Computed values

compound, space group, case, method, average volume per atom [Å³/atom]
KLiNb2O6, No. 160, -1.6% equibiaxial strain in (0001), PET-OMat-S (machine-learned potential), 16.7